Within r2SCAN, tantalum manganese aluminum carbide (Ta₃MnAl₂C) (Fd-3m) is found to have an incompressibility of 202 GPa.